First-principles data

1. MgGeN2 in P3m1: GGA-PBEsol (remark: without LO-TO splitting) ω_max(Γ) 816 cm⁻¹
2. AgRu3 in Pm-3m, in the Ru3Rh lattice: r²SCAN magnetic moment per atom 0.75 μ_B/atom